crystal & symmetry & case & theory & remark & result \\
\hline
GeSbSe & C2/m, No. 12 & isolated sheet, 2-layer & PBEsol+D3(BJ) & - & ionization potential 4.54 eV \\
HgAsP & P3m1, No. 156 & - & PBEsol & - & lattice constant a 3.414 Å; lattice constant c 6.856 Å; density 7.356 g/cm³; mean distance to the nearest neighbour 2.681 Å; shortest distance between two atoms 2.372 Å \\
Pd9In2Sb & P4/mmm, No. 123 & zinc at the indium position (ZnIn), 1/8 substitution & r2SCAN & - & density of states within about 0.4 eV of the Fermi level 0.587 states/eV per atom \\
La6RhZn2 & P-62m, No. 189 & neutral native zinc interstitial (Zn_i), calculated in a cell of 27 atoms & r2SCAN & - & largest shift of a host atom 1.167 Å \\
Ti3Mo2Zn & P4/mmm, No. 123 & - & PBEsol & without LO-TO splitting & highest zone-center phonon 286 cm-1 \\
Ca2BiF (100) surface & P21/c, No. 14 & thickness t = 8.8 Å & r2SCAN & - & surface energy 0.50 J/m2 \\
Fe5Ga3 & Cmmm & Ru substituting for Fe (site 1 of 3), 20% Ru & HISS & - & density of states within about 0.4 eV of the Fermi level 0.262 states/eV per atom; spin polarisation near the Fermi level -3.43 %; net spin moment of the cell 12.7 μB; largest spin moment on one atom 3.190 μB \\
HfTaCN & R-3m & - & r²SCAN+SOC & - & calculated band gap 0.00 eV \\